cubic hafnium dodecaboride (100) with a hexagonal BaAg₅(11-21) overlayer
functional: r²SCAN+rVV10
W_sep: 1.99 J m⁻²
shortest interatomic distance across the interface: 2.29 Å
V_CPD: -1.44 eV

tetragonal magnesium antimonate (101) with a tetragonal cobalt distannide (110) overlayer, coincidence cell 2
functional: r²SCAN+rVV10
remark: this method failed a lab check: work of separation
W_sep: 1.36 J m⁻²